Simulation summary

Calculations on the surface reaction HCOOH* → CHOH* + O* over Rh(111) in the presence of 1.9 adsorbed acac groups per nm² (1.57 nm² cell, acac: acetylacetonate) with RPBE//rev-vdW-DF2 (remark: the barrier may be too high, as the path starts above the reactants' lowest state) yield a forward barrier E$_{a}$,fwd, referenced to the adsorbed reactant of 1.43 eV, a reverse barrier referenced to the products adsorbed separately of 0.85 eV and a saddle-point energy with respect to the gaseous reactant of 1.50 eV.
With r²SCAN on r²SCAN+rVV10 geometries, we obtain for a surface O atom (bonded to H and Si, and to Hf of the adsorbate; 3.3 Å below the adsorbate-free surface's top heavy atom; one of 2 alike) beside intact adsorbed HfF4 on amorphous SiO2 with 2.1 OSiMe3 and 2.1 OH per nm² (coverage 0.69 per nm²) (remark: one small patch, and a learned potential made the glass; the surface is metastable, as it has a lower form) a ground-state q$_{Bader}$(O) of -1.47 e, an O Bader charge (core-hole state, incl. hole charge) of -1.03 e and a spread of initial-state O 1s binding-energy shifts over like sites (maximum minus minimum) of 0.25 eV.
Calculations on the O recoil in HfO$_{2}$ (hafnia) (monoclinic baddeleyite structure, axes a < b < c, β = 99°, bonded to 4 Hf, 192-atom cell at 0 K, kicked about 3° off [100], 61° from pointing at a bonded neighbour, on a line that passes 1.1 Å from the O atom 2.8 Å ahead) with r²SCAN molecular dynamics yield a peak displacement of the struck atom (35.7 eV recoil) of 4.81 angstrom, a peak displacement of the struck atom (39.1 eV recoil) of 5.37 angstrom and a peak displacement of the struck atom (42.8 eV recoil) of 7.60 angstrom.
Calculations on Si (silicon) [P6$_{3}$/mmc, #194] (hexagonal-diamond structure, in shear on (0001) along [2-1-10], other stresses relaxed) with RPBE yield a true shear stress at a shear strain of 1.4% of 0.69 GPa, a true shear stress at a shear strain of 3.5% of 1.73 GPa, a true shear stress at a shear strain of 7% of 3.42 GPa, a true shear stress at a shear strain of 10.5% of 5.05 GPa, a true shear stress at a shear strain of 14% of 6.54 GPa and a true shear stress at a shear strain of 17.5% of 7.76 GPa.
Calculations on a Zn atom (bonded to 4 O; 2.08 Å from the defect) at an O vacancy (charge 0; the missing O was bonded to 2 In and 1 Zn; nearest metals In at 1.5 Å, In at 1.9 Å, Zn at 2.1 Å, Zn at 3.6 Å and In at 3.6 Å) in amorphous In-Zn mixed oxide with a molar In-to-Zn ratio of 2:1 with DFT (r2SCAN) (remark: not checked against measurements; a learned potential made the glass; includes a lasting rearrangement of the glass; with the core hole its sign may differ) yield a Zn 1s binding energy shift in the initial-state approximation, relative to the Zn mean in the pristine film of -0.04 eV and an initial-state ΔBE(Zn 1s) vs. the same atom without the defect of -0.10 eV.
Calculations on the reaction YH2* + F* + SiH4(g) → YH3* + SiH3F(g) at a top Y atom (originally bonded to 3 O and 3 F) on fluorinated bixbyite Y2O3(111), with 3.1 F per nm² (1.94 nm² cell) with RPBE//r²SCAN+rVV10 (remark: not checked against measurements) yield a ΔE$_{uptake}$ of the ligand of 1.20 eV.
With r²SCAN+rVV10, we obtain for Zn-Si co-doped h-BN-like Al$_{0.67}$Sc$_{0.33}$N (2.08% Zn, 2.08% Si of cation sites), constrained to be planar (stress-free, one quasi-random Al30Sc16SiZnN48 cell) an Al effective coordination number of 4.6, a mean Al bond length of 1.975 angstrom, a Sc effective coordination number of 4.8, a mean Sc bond length of 2.109 angstrom, a Zn effective coordination number of 4.2 and a mean Zn bond length of 2.083 angstrom.
Calculations on Ru at the coincidence interface of Ir(111) with bcc Ta(110) (one solute atom per 0.77 nm², matched at 6:5 surface cells, rotated by 19.5°, Ta strained by 0.8% and -1.3%) with RPBE (remark: not checked against measurements; an idealized interface, with no sites tried inside the Ta) yield a solute binding energy at the most stable site relative to a substitutional site in bulk Ir, negative if bound of 0.03 eV.
Calculations on an O atom (bonded to 1 In and 2 Ga at 1.82 to 2.11 Å) in amorphous In-Ga mixed oxide with a molar In-to-Ga ratio of 1:2 (defect-free, quenched sample 7) with DFT (r2SCAN) (remark: such values missed their lab check; a learned potential made the glass) yield an electric quadrupole coupling constant C_Q of the O-17 nucleus of 6.02 MHz and an asymmetry parameter of the nuclear quadrupole interaction of 0.11.
Calculations on a single Fe adatom at an A step (with a square microfacet) of Ir(111) with RPBE (remark: the same calculation in r2SCAN+rVV10 missed its lab check on metal adatoms) yield an E$_{ad}$ at the lower side of the step edge (isolated-atom reference, negative = stable) of -4.865 eV.
Calculations on a NbCl$_{5}$ adsorbate on Si-terminated NbSi$_{2}$(10$\bar{1}$2) bearing 9.8 H atoms nm⁻² (1.53 nm² cell) with optB88-vdW//rev-vdW-DF2 (remark: the same calculation in rev-vdW-DF2 missed its lab check on clean surfaces; the surface itself rearranges; the layer rearranges into a higher form than its reference, and a lower one may exist) yield a ΔE$_{ads}$ (negative for stable adsorption) of -1.46 eV.
With RPBE//rev-vdW-DF2, we obtain for breakdown of COOH already adsorbed on Si/Ti-terminated Ti$_{5}$Si$_{3}$(0001) into CO* and OH* (remark: the program warned about an electronic state) a forward barrier E$_{a}$,fwd, referenced to the adsorbed reactant of 0.03 eV.
With hybrid DFT (HSE06), we obtain for a Li$_{\mathrm{Ga}}$-Li$_{\mathrm{Ga}}$ pair in beta-gallium(III) oxide (charge -1, spin 1/2, on the Ga site with 4 O at a mean 1.84 Å and the Ga site with 4 O at a mean 1.84 Å, about C2 symmetry, nucleus: O with 2 Ga at 1.84 to 1.94 Å and 1 Li at 1.91 Å, with the most spin, mean of 2 alike) a spin-up minus spin-down p occupation in the atom's PAW sphere of 0.415 electrons.
With PBE0-D3(BJ) on r²SCAN+rVV10 geometries, we obtain for the reaction Sn-O + HCl → Sn-Cl + H-O of one molecule with one Sn-O bond in SnO$_{2}$ glass (at one 2.07 Å bond picked as typical, with the attacked Sn bonded to 5 O, and the leaving O to 3 Sn at angles of 113° and 128° to the bond) (remark: the same calculation in r2SCAN+rVV10 missed its lab check on reaction energies; a learned potential made the glass; other bonds change too; the search is unsure in glasses with a metal; the molecule falls apart with no barrier; the attacked bond doesn't fully break; includes a lasting rearrangement of the glass) a reaction energy ΔE referenced to the isolated molecule and the bare glass, negative if favorable of 2.25 eV.
Calculations on (dimethylamino)trimethylsilane adsorbed on clean Ru(10$\bar{1}$0) (coverage 1.09 per nm², intact) with r²SCAN+rVV10 (remark: at best metastable, as a reacted form is lower in r2SCAN+rVV10) yield a surface preparation energy (distortion to the adsorption geometry) of 0.06 eV, an adsorbate strain energy (distortion/interaction analysis) of 0.28 eV, an adsorbate-slab interaction energy, excluding deformation energies of -2.28 eV and a dispersion component of the adsorption energy from the nonlocal correlation functional of -0.78 eV.
With DD-PBE0 on HSE06 geometries, we obtain for Al on Si's site next to Al on Si's site in HfSiO4 [I41/amd] (charge -1, spin 1/2, about Cs symmetry, nucleus: Al with 4 O at 1.72 to 1.73 Å, part of the defect, 3.29 Å from the atom with the most spin) (remark: this charge is never the stable one) a ²⁷Al quadrupolar coupling constant of -9.74 MHz and a local spin population from Voronoi analysis of -0.001 electrons.
Calculations on the breaking of the silicon–germanium bond of SiH$_{2}$(OH)-GeH$_{3}$, a cluster mimicking SiGe, by the F⁻ anion with the NH$_{4}$⁺ cation in water (3 further explicit waters, etchant at 1 mol/L, its parts already together, associative path) with r²SCAN-D4/SMD//B3LYP-D4 (remark: this method missed its lab check; ωB97M-V's barriers for Ge and SiGe are far above those from measured etch rates) yield an activation free energy at 25 °C (largest rise from the reactants or any earlier minimum) of 39.6 kJ mol⁻¹ and a log10 k (Eyring, per bond, k in s⁻¹, 25 °C, 1 M preassociated etchant) of 5.9.
With DFT (r2SCAN), we obtain for the substitutional Mn-Mn pair on Mo sites in Mo (molybdenum) [Im$\bar{3}$m, #229] (108-site supercell, 2.78 Å apart, on lattice sites 2.73 Å apart, sharing no host neighbours, parallel moments) (remark: the functionals find different magnetic states; this functional magnetizes the host in some of these cells, perhaps spuriously) a magnetic moment on the Mn atom of 3.42 μ_B.
Calculations on a free-standing (010) nanofilm (thickness 1.45 nm) of TiSi (titanium monosilicide) [Pnma, #62] (8 atomic layers, 300 K, current along [100]) with RPBE on rescaled r²SCAN geometries (remark: not checked against measurements) yield a ballistic electrical conductance per unit transverse length of 3.88 G₀/nm, a ballistic Landauer conductance per cross-sectional area G/A of 0.205 ×10¹⁵ S/m², a (G$_{bal}$/A)/(G$_{bal}$/A)_bulk of 0.842 and an electrical conductivity normalized to the bulk value for the same constant relaxation time of 0.478.
With r²SCAN molecular dynamics, we obtain for the recoil ejection of F from the surface of initially bare cubic TaN(100), then modified (N replaced by 3 F: 5.2 per nm²) (kick along the outward normal to the F atom, which has 2 F-Ta bonds to the surface and is outermost, 0.77 nm² cell at 0 K, one trajectory after a recoil of 6.396 eV) (remark: the fragment may still share charge with the slab where its flight was stopped) a maximum restoring force on the F atom of 2.70 eV/Å, a height gained by the fluorine atom at the force maximum of 0.63 angstrom, an ejection angle from the surface normal as the F clears the surface of 8 °, a lateral kinetic energy of the F atom as it clears the surface of 0.03 eV, a slab kinetic energy as the F atom clears the surface of 0.15 eV and a maximum displacement magnitude among slab atoms when the F recoil has just cleared the surface of 0.23 angstrom.
With PBE0-D3(BJ)//ωB97X-D3(BJ), we obtain for the gas-phase protolysis BBr3 + (CH3)3CNH2 → BBr2NHC(CH3)3 + HBr an enthalpy change of the reaction at 298 K of -67.9 kJ mol⁻¹.
With RPBE//r²SCAN+rVV10, we obtain for the etch step (*Br)(*O)2ZnBr → the surface without it + ZnBr2(g) (ZnBr2 leaving; once the site has reacted with 2 HBr) on bare a-InGaZnO$_{4}$ (at the Zn that starts bonded to O at 1.92, O at 2.03, Br at 2.33 and Br at 2.63 Å, whose 1.92 Å bond breaks, whose 2.03 Å bond breaks, 1.16 nm² cell) (remark: not checked against measurements; a higher saddle may lie on the way; it's only for a move to another site; one patch of a glass that a learned potential made; other bonds change too; the saddle covers only part of the step; the saddle may be that of another motion) an E$_{act}$ of 0.60 eV, a reverse barrier from the adsorbed products of 0.71 eV and an overall barrier height (greatest energy of any state above any preceding one, desorption steps included) of 0.60 eV.
Calculations on Mg segregant at the coincidence interface between Rh(111) and β-Si$_{3}$N$_{4}$(0001) (substituting for Rh 0.8 Å from the interface plane, one solute atom per 1.56 nm², matched at 25:3 surface cells, rotated by 30°, Si3N4 strained by 2% and 2%) with DFT (r2SCAN) (remark: not checked against measurements; an idealized interface, with no sites tried inside the Si3N4) yield an E$_{seg}$ vs. substitutional solute in bulk Rh (E$_{seg}$ < 0: segregation favored) of -0.58 eV.
With rev-vdW-DF2, we obtain for the reaction H2* + F* → HF* + H* on Hf/N-terminated HfN(100) (remark: this method missed its lab check; freeing the products takes more than this barrier; only an estimate, as no saddle converged; a reactant or product has no intact minimum) an activation energy relative to the separately adsorbed reactants of 1.55 eV.